1. Ir2Co3PtAl2 in Pmmm, biaxial ε∥ = +0.5%, (001) plane: PBEsol+DMFT largest lasting moment of a d shell in the paramagnet 0.754 μB, largest instantaneous moment of a d shell 1.610 μB, mass enhancement of the quasiparticles 1.820
2. Cs2RhCl2Br4 in I4/mmm: PBEsol+DMFT largest lasting moment of a d shell in the paramagnet 0.617 μB, largest instantaneous moment of a d shell 1.360 μB